{"formula": "rutile cell of 8 TiO2 formula units in which silicon replaces 1 of the titanium atoms", "case": "(110) film coherently strained to IrO2, space group Cm, axes of the ideal rutile cell with a ≤ b", "xc": "PBEsol on r²SCAN+rVV10 geometries", "remark": "not checked against measurements; for one orientation of the dopants", "mean Ti Born charge Z* parallel to a [e]": 6.01, "average Ti Born charge Z* parallel to b [e]": 6.01, "average dynamical effective charge of titanium in the c direction [e]": 5.99, "mean Si Born charge Z* parallel to a [e]": 4.82, "average Si Born charge Z* parallel to b [e]": 4.82, "average dynamical effective charge of silicon in the c direction [e]": 4.86}
{"formula": "Y-doped rutile TiO2 with 2 Y replacing Ti and 1 O vacancy per 24 formula units", "case": "lowest-energy arrangement identified, zero stress, space group P1, ideal rutile cell setting with a ≤ b", "xc": "PBEsol on r²SCAN+rVV10 geometries", "remark": "not checked against measurements; the rutile cell can't hold a distortion that may lower it", "mean Ti Born charge Z* parallel to a [e]": 5.71, "average Ti Born charge Z* parallel to b [e]": 5.71, "average dynamical effective charge of titanium in the c direction [e]": 6.95, "mean Y Born charge Z* parallel to a [e]": 4.20, "average Y Born charge Z* parallel to b [e]": 4.39, "average dynamical effective charge of yttrium in the c direction [e]": 4.90}
{"formula": "rutile cell of 8 TiO2 formula units in which zirconium replaces 1 of the titanium atoms", "case": "(101) film coherently strained to MoO2, space group P1, axes of the ideal rutile cell", "xc": "PBEsol on r²SCAN+rVV10 geometries", "remark": "not checked against measurements; for one orientation of the dopants", "mean Ti Born charge Z* parallel to a [e]": 5.31, "average Ti Born charge Z* parallel to b [e]": 5.60, "average dynamical effective charge of titanium in the c direction [e]": 7.29, "mean Zr Born charge Z* parallel to a [e]": 5.53, "average Zr Born charge Z* parallel to b [e]": 5.98, "average dynamical effective charge of zirconium in the c direction [e]": 7.22}
{"formula": "Sc-doped rutile TiO2 with 2 Sc replacing Ti and 1 O vacancy per 8 formula units", "case": "(001) film held at +2% biaxial epitaxial strain, most favorable configuration found, Imm2 (No. 44), ideal rutile coordinate system with a ≤ b", "xc": "PBEsol on r²SCAN+rVV10 geometries", "remark": "not checked against measurements", "mean Ti Born charge Z* parallel to a [e]": 5.25, "average Ti Born charge Z* parallel to b [e]": 5.25, "average dynamical effective charge of titanium in the c direction [e]": 6.15, "mean Sc Born charge Z* parallel to a [e]": 4.06, "average Sc Born charge Z* parallel to b [e]": 4.06, "average dynamical effective charge of scandium in the c direction [e]": 5.01}
{"formula": "perovskite-phase CaTiO3 with La occupying 2 of the Ca sites and Al occupying 2 of the Ti sites in 8 formula units", "case": "one quasirandom arrangement, vanishing stress tensor, sp. gr. P1, pseudocubic directions labeled so that a ≤ b ≤ c", "xc": "PBEsol on r²SCAN+rVV10 geometries", "remark": "not checked against measurements", "mean Ti Born charge Z* parallel to a [e]": 6.24, "average Ti Born charge Z* parallel to b [e]": 6.23, "average dynamical effective charge of titanium in the c direction [e]": 6.63, "mean Al Born charge Z* parallel to a [e]": 3.85, "average Al Born charge Z* parallel to b [e]": 3.84, "average dynamical effective charge of aluminum in the c direction [e]": 2.97}
{"formula": "perovskite SrTiO3 with 3 Ba for Sr in 4 formula units", "case": "lowest arrangement found, (111) film at +2% biaxial strain, space group Pm, pseudocubic axes a ≤ b ≤ c", "xc": "PBEsol on r²SCAN+rVV10 geometries", "remark": "not checked against measurements; for one orientation of the dopants", "mean Ti Born charge Z* parallel to a [e]": 6.01, "average Ti Born charge Z* parallel to b [e]": 5.92, "average dynamical effective charge of titanium in the c direction [e]": 5.92, "mean O Born charge Z* parallel to a [e]": -2.91, "average O Born charge Z* parallel to b [e]": -2.89, "average dynamical effective charge of oxygen in the c direction [e]": -2.89}
{"formula": "Be-doped rutile TiO2 with 1 Be replacing Ti and 1 O vacancy per 16 formula units", "case": "lowest-energy arrangement identified, zero stress, space group P1, ideal rutile cell setting with a ≤ b", "xc": "PBEsol on r²SCAN+rVV10 geometries", "remark": "not checked against measurements; the rutile cell is partly reconstructed; the rutile cell can't hold a distortion that may lower it", "mean Ti Born charge Z* parallel to a [e]": 5.68, "average Ti Born charge Z* parallel to b [e]": 5.79, "average dynamical effective charge of titanium in the c direction [e]": 6.99, "mean Be Born charge Z* parallel to a [e]": 2.33, "average Be Born charge Z* parallel to b [e]": 1.63, "average dynamical effective charge of beryllium in the c direction [e]": 2.58}
{"formula": "a (001) superlattice of rutile TiO2 and ZrO2", "case": "2 and 2 cation planes in turn, stress-free, space group I-4, the ideal rutile cell's axes a ≤ b", "xc": "PBEsol on r²SCAN+rVV10 geometries", "remark": "not checked against measurements", "mean Ti Born charge Z* parallel to a [e]": 6.06, "average Ti Born charge Z* parallel to b [e]": 6.06, "average dynamical effective charge of titanium in the c direction [e]": 6.51, "mean Zr Born charge Z* parallel to a [e]": 5.58, "average Zr Born charge Z* parallel to b [e]": 5.58, "average dynamical effective charge of zirconium in the c direction [e]": 7.24}
{"formula": "perovskite (SrTiO3)_4 containing 1 substitutional Zr at Ti positions", "case": "coherently strained (001) film, biaxial ε_∥ = +1%, P1 symmetry, referred to pseudocubic axes with b ≥ a", "xc": "PBEsol on r²SCAN+rVV10 geometries", "remark": "not checked against measurements; for one orientation of the dopants", "mean Ti Born charge Z* parallel to a [e]": 6.20, "average Ti Born charge Z* parallel to b [e]": 6.20, "average dynamical effective charge of titanium in the c direction [e]": 6.42, "mean O Born charge Z* parallel to a [e]": -2.93, "average O Born charge Z* parallel to b [e]": -2.94, "average dynamical effective charge of oxygen in the c direction [e]": -3.00}
{"formula": "anatase TiO2 with 1 Ti replaced by Hf in a supercell of 8 formula units", "case": "(101) film at -2% biaxial strain, space group Cm, the ideal anatase cell's axes", "xc": "PBEsol on r²SCAN+rVV10 geometries", "remark": "not checked against measurements", "mean Ti Born charge Z* parallel to a [e]": 6.18, "average Ti Born charge Z* parallel to b [e]": 6.64, "average dynamical effective charge of titanium in the c direction [e]": 5.47, "mean Hf Born charge Z* parallel to a [e]": 5.68, "average Hf Born charge Z* parallel to b [e]": 5.90, "average dynamical effective charge of hafnium in the c direction [e]": 5.69}
{"formula": "a (001) superlattice of rutile TiO2 and SnO2", "case": "2 and 1 cation planes in turn, stress-free, space group P21/c, the ideal rutile cell's axes a ≤ b", "xc": "PBEsol on r²SCAN+rVV10 geometries", "remark": "not checked against measurements; the rutile cell can't hold a distortion that may lower it", "mean Ti Born charge Z* parallel to a [e]": 5.97, "average Ti Born charge Z* parallel to b [e]": 6.06, "average dynamical effective charge of titanium in the c direction [e]": 7.00, "mean Sn Born charge Z* parallel to a [e]": 4.62, "average Sn Born charge Z* parallel to b [e]": 4.64, "average dynamical effective charge of tin in the c direction [e]": 5.07}
{"formula": "TiO2 (structure type: anatase)", "case": "(101)-oriented film under -1% biaxial strain, space group C2/m, axes of the ideal anatase cell", "xc": "PBEsol on r²SCAN+rVV10 geometries", "remark": "not checked against measurements", "mean Ti Born charge Z* parallel to a [e]": 6.45, "average Ti Born charge Z* parallel to b [e]": 6.68, "average dynamical effective charge of titanium in the c direction [e]": 5.71, "mean O Born charge Z* parallel to a [e]": -3.23, "average O Born charge Z* parallel to b [e]": -3.34, "average dynamical effective charge of oxygen in the c direction [e]": -2.85}
{"formula": "perovskite (SrTiO3)_8 containing 4 substitutional Ba at Sr positions", "case": "one quasi-random cell, (001) film clamped to the lattice of LaNiO3, space group P42mc, pseudocubic axes a ≤ b", "xc": "PBEsol on r²SCAN+rVV10 geometries", "remark": "not checked against measurements; functionals give different forms of the perovskite cell; for one orientation of the dopants", "mean Ti Born charge Z* parallel to a [e]": 6.82, "average Ti Born charge Z* parallel to b [e]": 6.82, "average dynamical effective charge of titanium in the c direction [e]": 4.57, "mean O Born charge Z* parallel to a [e]": -3.15, "average O Born charge Z* parallel to b [e]": -3.15, "average dynamical effective charge of oxygen in the c direction [e]": -2.47}
{"formula": "perovskite-type SrTiO3/BaTiO3 superlattice with (110) interfaces", "case": "3 and 1 cation planes in turn, stress-free, space group Pm, pseudocubic axes a ≤ b", "xc": "PBEsol on r²SCAN+rVV10 geometries", "remark": "not checked against measurements", "mean Ti Born charge Z* parallel to a [e]": 6.87, "average Ti Born charge Z* parallel to b [e]": 6.87, "average dynamical effective charge of titanium in the c direction [e]": 7.07, "mean O Born charge Z* parallel to a [e]": -3.17, "average O Born charge Z* parallel to b [e]": -3.17, "average dynamical effective charge of oxygen in the c direction [e]": -3.23}
{"formula": "16-formula-unit anatase TiO2 cell containing 1 substitutional Be_Ti and 2 interstitial H_i", "case": "lowest-energy config. found, stress σ = 0, s.g. P1, ideal anatase axes a ≤ b", "xc": "PBEsol on r²SCAN+rVV10 geometries", "remark": "not checked against measurements", "mean Ti Born charge Z* parallel to a [e]": 6.36, "average Ti Born charge Z* parallel to b [e]": 6.45, "average dynamical effective charge of titanium in the c direction [e]": 5.51, "mean Be Born charge Z* parallel to a [e]": 2.36, "average Be Born charge Z* parallel to b [e]": 2.07, "average dynamical effective charge of beryllium in the c direction [e]": 2.31}
{"formula": "anatase TiO2 with 2 Bi for Ti and 1 O vacancy in 16 formula units", "case": "lowest arrangement found, stress-free, space group P-1, the ideal anatase cell's axes a ≤ b", "xc": "PBEsol on r²SCAN+rVV10 geometries", "remark": "not checked against measurements; the anatase cell is partly reconstructed", "mean Ti Born charge Z* parallel to a [e]": 6.11, "average Ti Born charge Z* parallel to b [e]": 6.15, "average dynamical effective charge of titanium in the c direction [e]": 5.46, "mean Bi Born charge Z* parallel to a [e]": 3.95, "average Bi Born charge Z* parallel to b [e]": 5.51, "average dynamical effective charge of bismuth in the c direction [e]": 5.02}